{"compound": "CdI2-type GeS2", "method": "full matrix elements in PBEsol, on HSE06's bands", "electron mobility from full matrix elements [cm²/(V s)]": 79}
{"compound": "Ag2Ga2SeS3", "space_group": "C2", "method": "full matrix elements in PBEsol, on HSE06's bands", "electron mobility from full matrix elements [cm²/(V s)]": 600, "hole mobility from full matrix elements [cm²/(V s)]": 55}
{"compound": "pyroxene-type BiGaO3", "method": "full matrix elements in PBEsol, on HSE06's bands", "electron mobility from full matrix elements [cm²/(V s)]": 99}
{"compound": "Ag2WS4", "space_group": "I-42m", "method": "full matrix elements in PBEsol, on HSE06's bands", "electron mobility from full matrix elements [cm²/(V s)]": 150}
{"compound": "GaO3Si", "space_group": "No. 162", "method": "full matrix elements in PBEsol, on HSE06's bands", "electron mobility from full matrix elements [cm²/(V s)]": 170}
{"compound": "Ca3SnTe4", "space_group": "P4/mmm", "method": "full matrix elements in PBEsol, on HSE06's bands", "electron mobility from full matrix elements [cm²/(V s)]": 160, "hole mobility from full matrix elements [cm²/(V s)]": 250}
{"compound": "Be2Si2AsP3", "space_group": "C2", "method": "full matrix elements in PBEsol, on HSE06's bands", "electron mobility from full matrix elements [cm²/(V s)]": 840}
{"compound": "BaO5PtSm2", "space_group": "No. 127", "method": "full matrix elements in PBEsol, on HSE06's bands", "electron mobility from full matrix elements [cm²/(V s)]": 28}